{"formula": "BaScAu2", "sg": "No. 123", "xc": "MS-B86bl", "formation energy [eV/atom]": -0.71}
{"formula": "Cs2HgGeS4", "sg": "C2", "xc": "TPSSh", "calculated minimum vertical band gap [eV]": 3.045}
{"formula": "ThOHI", "sg": "No. 166", "xc": "r2SCAN+D4", "cell volume per atom [A^3/atom]": 20.0}
{"formula": "Na2SnZrSeS3", "sg": "No. 6", "xc": "r²SCAN", "cell volume per atom [A^3/atom]": 22.8}
{"formula": "Cu3Ni2", "sg": "No. 12", "xc": "TM", "near-Fermi-level density of states (DOS, window half-width ≈ 0.2 eV) [states/eV per atom]": 0.786}
{"formula": "sodium tin bromide", "sg": "No. 36", "case": "+1.5% biaxial strain parallel to (010)", "xc": "rVV10", "cell volume per atom [A^3/atom]": 32.6}
{"formula": "Sc3Si", "sg": "P63/mmc", "xc": "MVS", "near-Fermi-level density of states (DOS, window half-width ≈ 0.2 eV) [states/eV per atom]": 1.289}
{"formula": "LiFeBr4", "sg": "No. 82", "case": "keeping the LiFeCl4 lattice", "xc": "HISS", "remark": "doubtful: it relaxed to a cell whose proportions differ from the given one's by over 8%", "magnetic moment per atom [Bohr magnetons per atom]": 0.83}
{"formula": "ScZrRuAu", "sg": "No. 99", "xc": "r²SCAN", "crystal density [g/cm^3]": 9.851, "nearest-neighbor distance averaged over all atoms [Å]": 2.827, "lattice parameter along the a axis [Å]": 3.276, "c lattice constant [Å]": 6.819, "average distance from the Au site to its 8 nearest neighbors [Å]": 2.945}
{"formula": "IrAsTe", "sg": "Pmn21", "case": "-2% biaxial strain in the (100) plane", "xc": "optB86b-vdW", "energy difference ΔE with respect to the unstrained lattice [meV/atom]": 13.53, "⟨σ∥⟩ (tension positive) [GPa]": -5.461}
{"formula": "C54 titanium digermanide", "case": "-1% uniaxial strain parallel to [001]", "xc": "WC", "near-Fermi-level density of states (DOS, window half-width ≈ 0.2 eV) [states/eV per atom]": 0.358}
{"formula": "CsInBr3", "sg": "No. 44", "case": "-4.5% biaxial strain parallel to (001)", "xc": "HSE", "calculated minimum vertical band gap [eV]": 3.563}